Computed values

| compound | case | method | remark | Hf-177 isotropic HFCC [MHz] | ¹⁷⁷Hf anisotropic hyperfine parameter b (A∥ = a + 2b) [MHz] |
|---|---|---|---|---|---|
| baddeleyite-type HfO2 | substitutional yttrium on the hafnium site adjacent to substitutional carbon on the oxygen site, charge 0, spin 1/2, on the O site with 3 Hf at a mean 2.08 Å, about C1 symmetry, nucleus: Hf with 6 O at 2.07 to 2.27 Å and 1 C at 2.23 Å, 2.23 Å from the atom with the most spin | DD-PBE0 on HSE06 geometries | the isotropic part lacks core polarization | -20.4 | 1.14 |